Calculated properties

We ran DFT (r2SCAN) on MgTiInC (P-6m2) and found that its ΔEf is -0.38 eV/atom.
We ran PET-OMat-S (machine-learned potential) on MnFeCo3Pt3 (R-3m) and found that its ΔEf is -0.11 eV/atom.
We ran DFT-PBE on ordered Mg0.5Cd0.5Se (R3m) and found that its ΔEf is -0.94 eV/atom.
When YSc2AlN4 (Cccm) is calculated with DFT (r2SCAN) (remark: doubtful: it includes the strain energy of another functional's geometry), the ΔEf is -1.77 eV/atom.
In experiments on ZrS2 (P-3m1), the formation enthalpy is -135.3 kcal/mol, or -1.956 eV/atom (298 K). When ZrS2 (P42/nmc) is calculated with DFT-PBEsol, the ΔEf is -1.42 eV/atom.
When ScAlGeO (R-3m) is calculated with LAK (remark: doubtful: it includes the strain energy of another functional's geometry), the ΔEf is -1.55 eV/atom.
When Ta6CP5 (P2/m) is calculated with DFT-PBE (remark: doubtful: it includes the strain energy of another functional's geometry), the ΔEf is -0.49 eV/atom.
We ran PET-OMAD-S (machine-learned potential) on Mg2SnSiN4 (I-4) and found that its ΔEf is -0.84 eV/atom.
We ran PET-OMat-S (machine-learned potential) on W3MoGeSi7 (Imm2) and found that its ΔEf is -0.31 eV/atom.
When ScBa2TaO6 (P4/mmm) is calculated with PW91 (remark: doubtful: it includes the strain energy of another functional's geometry), the ΔEf is -3.21 eV/atom.
We ran SevenNet-0 (machine-learned potential) on WNb2CrN4 (P-3m1) (remark: not the ground state) and found that its ΔEf is -0.54 eV/atom.
When YAlSc8Ga2N12 (C2/m) is calculated with DFT (r2SCAN), the ΔEf is -1.70 eV/atom.
When BaCa2Sn3O9 (P4/mmm) is calculated with vdW-DF-cx (remark: doubtful: it includes the strain energy of another functional's geometry), the ΔEf is -2.25 eV/atom.
We ran DFT (LDA) on VSnSe4 (P-3m1) (remark: doubtful: it includes the strain energy of another functional's geometry) and found that its ΔEf is -0.45 eV/atom.
We ran SevenNet-0 (machine-learned potential) on GeHf5N8 (Pm) and found that its ΔEf is -1.31 eV/atom.
In the lab, RuSi (phase not stated) shows a formation enthalpy of -67 kJ/mol (298 K). When FeSi-type RuSi is calculated with DFT (r2SCAN), the ΔEf is -0.66 eV/atom.
We ran revPBE on HfMoAs4 (Cm) (remark: doubtful: it includes the strain energy of another functional's geometry) and found that its ΔEf is -0.42 eV/atom.
We ran DFT-PBE on TaNbCN (Pmm2) and found that its ΔEf is -0.71 eV/atom.
When TiSi5N8 (R-3m) is calculated with MACE-MPA-0 (machine-learned potential), the ΔEf is -0.98 eV/atom.
When Pt4AgCuIn2 (P4/mmm) is calculated with revTPSS (remark: doubtful: it includes the strain energy of another functional's geometry), the ΔEf is -0.35 eV/atom.
We ran MACE-MPA-0 (machine-learned potential) on NbMo7N8 (P3m1) and found that its ΔEf is -0.45 eV/atom.
Measurements on RuSe2 (Pa-3) find a formation enthalpy of -175.3 kJ/mol (298 K). We ran SevenNet-l3i5 (machine-learned potential) on RuSe2 (Pa-3) and found that its ΔEf is -0.42 eV/atom.
We ran DFT (LDA) on AuYO2 (P4mm) (remark: doubtful: it includes the strain energy of another functional's geometry) and found that its ΔEf is -1.71 eV/atom.
When GeSnSeTe (P4/mmm) is calculated with DFT-PBE, the ΔEf is -0.21 eV/atom.